| formula | symmetry | case | method | remark | γ<sub>surf</sub> [J/m²] |
|---|---|---|---|---|---|
| Sc4Ga2O | I4/mmm | (100) surface, 4.2 Å film | LDA | doubtful: it includes the strain energy of another functional's geometry | 1.44 |
| PdSn | P63/mmc | (10-10) surface, 10.6 Å film | HSE06 | doubtful: it includes the strain energy of another functional's geometry | 0.95 |